Simulation summary

Task: estimate the r2SCAN meta-GGA result for HfO2 doped with 6.25% Mo (cation-site basis) in the polar orthorhombic Pca2_1 phase, with 3.12% cation vacancies (cation-site basis) as charge compensation (zero stress, single Hf29Mo2O64 SQS, lowest-energy unconstrained switching path found, 32 f.u. reversed) (remark: not checked against measurements; the saddle is unconfirmed).
Answer: ΔE_sw (switching barrier) 42.7 meV per formula unit

Task: estimate the scalar-relativistic PBE0 result for the Mn + Ge system (two neutral atoms in free space) (lowest-energy state found, zero impact parameter, as a function of c.m. collision energy) (remark: not checked against measurements).
Answer: internuclear separation at closest approach for E = 1000 eV 0.538 Å and internuclear separation at closest approach for E = 3000 eV 0.3809 Å